Computed values

* L12 DyAl3 (111), 9.7 Å film: GGA-PBEsol average nearest-neighbour interatomic distance 2.875 Å, separation of the film's two opposite outermost atomic planes 7.563 Å, minimum distance between any two atoms 2.810 Å
* TaIr2Ga (space group I4/mmm): rMS-RPBEl atomic volume 14.9 Å3/atom
* In2AlAs3 (space group Cmc21), (110) surface, 12.4 Å film: GGA-PBEsol surface formation energy 0.55 J/m2
* Ti3Mo4RuN8 (space group Cm), neutral N vacancy (site 6 of 8), 32-atom cell: GGA-PBEsol near-Fermi-level density of states (DOS, window half-width ≈ 0.4 eV) 0.357 states/eV per atom
* ordered Hg0.75Zn0.25Te (11-20) (space group R3m, rhombohedral), 9.1 Å film: HSE calculated minimum direct band gap 1.540 eV
* La2Au3CuAl4 (space group P-4m2, tetragonal): r²SCAN atomic volume 20.3 Å3/atom
* PtPd2Ni4 (11-20) (space group R3m, rhombohedral), 5.3 Å film: r²SCAN workfunction 4.59 eV
* UIr2Ge2 (space group P4/nmm, tetragonal): GGA-PBEsol (remark: not the ground state) a-axis lattice constant 4.141 Å, c 10.06 Å, crystal density 14.78 g/cm³, average nearest-neighbour interatomic distance 2.563 Å, minimum distance between any two atoms 2.369 Å [lab value: a = 4.156, c = 9.773 Å (HT modification, CaBe2Ge2 type)]
* PbCd5S2Se4 (space group Cm, monoclinic), neutral lead self-interstitial (Pb_i), 36-atom cell: HSE calculated largest energy gap near the Fermi level 0.954 eV, calculated gap between the highest occupied and lowest unoccupied levels 0.954 eV
* BaSr2FeO5 (010) (space group Immm, orthorhombic), 8.8 Å film: r²SCAN (remark: doubtful) net magnetization 0.43 Bohr magnetons per atom
* PtS2Cl2 (space group C2/m, monoclinic), 2D sheet, 2 layers: vdW-DF2 ionization energy 7.03 eV
* Sc2PtPd (space group P4/mmm, tetragonal), neutral palladium vacancy defect (Vac_Pd), 32-atom cell, from the pure elements: r²SCAN+SOC defect formation energy 1.75 eV